Calculated properties

monoclinic HfO2, vanadium-on-hafnium substitution, charge 0, spin 1/2, about C1 symmetry, nucleus: Hf with 7 O at 2.04 to 2.24 Å, 3.39 Å from the atom with the most spin by HSE06 (remark: hardly checked against measurements for such a metal; the isotropic part lacks core polarization) => isotropic hyperfine coupling constant of ¹⁷⁷Hf 11.8 MHz, ¹⁷⁷Hf dipolar HFC A_dip (A∥ = A_iso + 2A_dip) 0.55 MHz